Calculated properties

HISS + transition-state theory with a kT/h prefactor gives threefold-coordinated Si with back bonds to one Ge, one O and one Si near the interface of HfO2/SiO2 on Si-strained Si0.75Ge0.25(001) (0.6 Å into the Si0.75Ge0.25 from interface 1, the upper (001) face of Si0.75Ge0.25 against SiO2, total charge 0, reaction: Si-H + H′2 → Si-H′ + HH′) (remark: one path at one site in one model; an end point may not be fully relaxed; more than one step, with one saddle converged; the same calculation in HSE06 missed its lab check) a log10 of the zero-point-corrected forward rate per second (at 125 °C) of -12.0, a log10 of the zero-point-corrected forward rate per second (at 400 °C) of -1.6, a log10 of the zero-point-corrected reverse rate per second (at 125 °C) of -15.7 and a log10 of the zero-point-corrected reverse rate per second (at 400 °C) of -3.8. LAK on r2SCAN geometries predicts that a Ga atom (neighbours O at 1.84, 1.88, 1.92 and 1.99 Å; nearest metal Ga at 2.72 Å; 1.82 Å from the defect) at an O vacancy holding one H (charge 0; as H on metal; the missing O was bonded to 3 Ga; nearest metals Ga at 1.8 Å, Ga at 1.8 Å, Ga at 2.5 Å, Ga at 3.1 Å and Ga at 3.4 Å) in amorphous-phase Ga2O3 (remark: a learned potential made the glass; this form is never the stable one in HSE06) has a net s spin on the atom (in its PAW sphere) of 0.017 electrons, a net p spin on the atom (in its PAW sphere) of 0.023 electrons and a net d spin on the atom (in its PAW sphere) of 0.011 electrons. HSE06 ΔSCF on r2SCAN+rVV10 geometries gives a Cl atom (bonded to Al; accepting an H bond from N; one of 2 alike) of intact adsorbed AlMeCl2 on β-Si3N4(0001) with 6.0 NH2 and 6.0 NH per nm² (coverage 0.67 per nm²) (remark: its lab check passed, but had no case like this) a core-level Cl 2p3/2 binding energy (from the vacuum level of the adsorbate-free surface, calibrated to one measured line) of 202.88 eV. transition-state theory on r2SCAN+rVV10 predicts that tricarbonyl(trimethylenemethane)ruthenium adsorbed on a full inhibitor layer of benzotriazole (bound by benzotriazole → C6H5N3*; 1.9 per nm²) on Ru(0001) (clean surface) (1.57 nm² cell, gas at 10 Pa) (remark: not checked against measurements; with estimated vibrations) has a log10 of the equilibrium fractional coverage by the intact molecule, ignoring reactions (250 °C) of -6.5. DLPNO-CCSD(T)/CBS//B3LYP-D4 plus ωB97M-V/SMD solvation with no outer waters predicts that the aqueous equilibrium [HfF4(H2O)2] + F⁻ ⇌ [HfF5(H2O)2]⁻ (remark: the same calculation in ωB97M-V/SMD missed its lab check; the method's mean absolute error on like measurements is 9.5 log units) has a log10 of the binding constant at 25 °C of 15.8. r²SCAN gives interstitial H at the coincidence interface of Si-terminated CoSi2(111) with bcc Ta(110) (one solute atom per 1.22 nm², matched at 5:8 surface cells, rotated by 24.7°, Ta strained by 0.5% and -1.5%) (remark: not checked against measurements; an idealized interface, with no sites tried inside the Ta; the conductor would break within itself first) a free-surface segregation energy from an interstitial site in bulk CoSi2 (negative if bound) (solute on the Ta fracture surface) of -2.03 eV. CCSD(T)//ωB97X-D3(BJ) gives the gas-phase dissociative electron attachment e⁻ + SnH(OH)3 → Sn(OH)3 + H⁻ (remark: not checked against measurements) a thermochemical threshold energy at 0 K of 2.38 eV. r2SCAN+rVV10 gives the 8-formula-unit anatase TiO2 cell containing 1 substitutional In_Ti and 1 interstitial Li_i (lowest arrangement found, stress-free, space group Cm) (remark: not checked against measurements) a share of O in the valence band edge of 0.95 and a share of Ti in the conduction band edge of 0.97. r²SCAN predicts that a Ga atom (bonded to 5 O; to 4 O without the defect; 2.10 Å from the defect) at an O vacancy (charge +2; the missing O was bonded to 1 In, 1 Ga and 1 Zn; nearest metals Ga at 2.1 Å, In at 2.5 Å, Zn at 2.5 Å, In at 3.3 Å and Ga at 3.4 Å) in InGaZnO4 (amorphous, low density, 4.75 g/cm³) (remark: such values missed their lab check; a learned potential made the glass) has a quadrupole coupling C_Q of ⁷¹Ga of -18.8 MHz and a field-gradient asymmetry η of 0.56. harmonic transition-state theory on rev-vdW-DF2 predicts that MoO3* dissociation to MoO2* + O* at the (110) surface of molybdenum (remark: this method missed its lab check on barriers) has a log10 of the forward rate constant in s⁻¹ (200 °C) of 9.9, a log10 of the forward rate constant in s⁻¹ (300 °C) of 10.3, a log10 of the forward rate constant in s⁻¹ (400 °C) of 10.7, a log10 of the backward rate constant in s⁻¹ (300 °C, per site at unit coverages) of 3.7 and a log10 of the reaction probability per collision from the gas (300 °C) of 0.0. RPBE gives diffusion of the Ru self-interstitial along the Σ7 (321)[-111] symmetric tilt grain boundary in CsCl-type RuAl (remark: not checked against measurements) a segregation energy from the same defect in bulk RuAl (negative if bound) of -3.24 eV. HISS + transition-state theory with r2SCAN prefactors predicts that oxygen vacancy (V_O) in amorphous indium gallium zinc oxide with In:Ga:Zn = 1:1:2 (162-atom sample no. 3) (remark: a learned potential made the glass; not checked against measurements) has a log10 of the defect's diffusivity in cm²/s (at 100 °C, Fermi level at the conduction band minimum, with trapping at charge 0) of -24.8, a log10 of the defect's diffusivity in cm²/s (at 200 °C, Fermi level at the conduction band minimum, with trapping at charge 0) of -19.4, a log10 of the defect's diffusivity in cm²/s (at 300 °C, Fermi level at the conduction band minimum, with trapping at charge 0) of -15.9 and a log10 of the defect's diffusivity in cm²/s (at 400 °C, Fermi level at the conduction band minimum, with trapping at charge 0) of -13.5. transition-state theory on r2SCAN+rVV10 predicts that the reaction Si-CH3 + NH3 → Si-NH2 + CH4 of one molecule with one Si-CH3 bond in Si30C10O55H30 model of organosilicate glass (SiCOH) with a methyl-to-silicon ratio of 1:3 (at one 1.83 Å bond picked for a low transition state, with the attacked Si bonded to 3 O and 1 C, and the leaving C to 3 H and 1 Si at angles of 110°, 111° and 112° to the bond) (remark: not checked against measurements; the glass is a bond-switching model; no tunnelling or back reaction) has a log10 of the prefactor in s⁻¹ (including the zero-point term, 900 °C) of 14.1. LAK on r2SCAN geometries gives an O atom (bonded to 2 Ga; 3.88 Å from the defect) at interstitial H (charge -1; as a hydroxyl; nearest metals Zn at 2.5 Å, Zn at 2.7 Å, Zn at 2.8 Å, Ga at 2.9 Å and Ga at 3.0 Å) in amorphous Ga-Zn oxide (Ga:Zn = 1:2) (remark: such values missed their lab check; a learned potential made the glass; it may ionize in a larger cell; metals trap two of the electrons, and in HSE06 such forms are almost never as stable as charge +1) a quadrupole coupling C_Q of ¹⁷O of -4.60 MHz. r2SCAN+rVV10 predicts that the reaction Ti-O + NH3 → Ti-NH2 + H-O of one molecule with one Ti-O bond in vitreous TiO2 (at one 1.82 Å bond picked as typical, with the attacked Ti bonded to 5 O, and the leaving O to 2 Ti at an angle of 146° to the bond, at the transition state) (remark: a learned potential made the glass; other bonds change too; the attacked bond doesn't fully break) has a Bader charge of the attacked Ti of 2.29 e, a Bader charge of the leaving O of -1.22 e, a Bader charge of the molecule's N of -1.33 e and a Bader charge of the transferred H of 0.57 e. rev-vdW-DF2//r2SCAN+rVV10 gives the reaction In(CH3)3(g) + H* → In(CH3)2* + CH4(g) (exchange with a surface group; the molecule's C atom bonds to the surface group's H atom, and the rest of the molecule stays on the surface) at a surface N adatom on H-covered GaN(0001)-2×2 with N adatoms (1.05 nm² cell) (remark: not checked against measurements) an adsorption energy before reaction (negative if bound) of -0.77 eV, a reaction energy (from the separated reactants to the separated products) of -0.79 eV, a reaction energy (from the separated reactants to the adsorbed products, before desorption) of -1.00 eV and a desorption energy of the gaseous product of 0.21 eV. HSE06 predicts that a Si vacancy near the Si3N4/Si(001) interface (1.1 Å into the Si from interface 2, at a site bonded to 2 N + 2 Si) (remark: one site in one model; one charge is only metastable; includes a wider rearrangement of the stack; not converged with the cell's size; this method missed its lab check; includes rebonding) has a mass-weighted displacement ΔQ between the charge states (+2/+1) of 22.3 amu^½ Å. transition-state theory on HSE06-D3(BJ)//r2SCAN+rVV10 with a ωB97M-V cluster correction predicts that the etch step (*Si)3Si• + CH2F2(g) → (*Si)3SiF + CH2F(g) (the dangling bond taking F from CH2F2) on H-terminated Si(111) (one H per surface Si atom) (1.15 nm² cell) (remark: r2SCAN+rVV10 missed its lab check on barriers; semilocal DFT tends to lower or remove radicals' barriers) has a log10 of the rate of crossing the barrier in s⁻¹ (from the gas at 1 Torr, per free site, 25 °C) of -15.8, a log10 of the rate of crossing the barrier in s⁻¹ (from the gas at 1 Torr, per free site, 250 °C) of -7.6, a log10 of the rate of crossing the barrier in s⁻¹ (from the gas at 1 Torr, per free site, 600 °C) of -2.9, a log10 of the rate constant of crossing the barrier in s⁻¹ (from the adsorbed state, 25 °C) of -8.1 and a log10 of the rate constant of crossing the barrier in s⁻¹ (from the adsorbed state, 250 °C) of 0.8. r2SCAN+rVV10 predicts that C-substituted Pca2₁ ZrO2, 6.25% of cation sites (stress-free, one quasi-random Zr30C2O64 cell) has a mean static permittivity (at fixed strain) of 23.6, a static permittivity along the long axis a (at fixed strain) of 20.5, a static permittivity along b (at fixed strain) of 23.9 and a static permittivity along the polar axis c (at fixed strain) of 26.5. ωB97M-V//r2SCAN+rVV10 predicts that the reaction Zr(CO)* + 4 F* → Zr vacancy + ZrF4(CO)(g) at a top Zr atom (originally bonded to 6 F) on β-ZrF4(100) slab (1.54 nm² cell) (remark: not checked against measurements) has a desorption energy of the etch product of 3.63 eV. r2SCAN-D4//PBE0-D3(BJ) predicts that the gas-phase reaction NbCl5 + H2O → NbCl4(OH) + HCl (remark: not checked against measurements) has a reaction enthalpy at 298 K of -1.2 kJ/mol. optB88-vdW//rev-vdW-DF2 gives the elementary step CH3O* + * → CH3* + O* on NbSi2(10-12) with Si termination (remark: not checked against measurements; the surface itself rearranges) a reaction energy (each species adsorbed separately) of -1.32 eV. HSE06 gives wurtzite-type AlN with calcium substituted on 8.33% and hafnium on 8.33% of the cation sites (stress-free, one quasi-random Al40Ca4Hf4N48 cell) a static permittivity perpendicular to c (at fixed strain) of 8.64 and a static permittivity along c (at fixed strain) of 10.92. HSE06 on r2SCAN geometries predicts that an In atom (bonded to 5 O; to 4 O without the defect; 3.29 Å from the defect) at interstitial H (charge +1; as a hydroxyl; nearest metals In at 2.6 Å, In at 2.8 Å, In at 2.9 Å, In at 3.2 Å and In at 3.3 Å) in amorphous-phase In2O3 (remark: such values missed their lab check, which had only other elements; a learned potential made the glass; the sign means little, as η is near 1) has a quadrupole coupling C_Q of ¹¹⁵In of 180 MHz.